With r²SCAN+rVV10, we obtain for an isolated Mo adatom on Au(111) under 3% biaxial tensile strain (remark: functionals disagree on its spin) a distance to the nearest Au atom (at the easiest hop's saddle) of 2.64 Å, a height above the clean surface's outermost atom (at the easiest hop's saddle) of 1.87 Å, a Bader charge (at the easiest hop's saddle) of 0.72 e and a magnitude of its Hirshfeld spin moment (at the easiest hop's saddle) of 4.04 μB.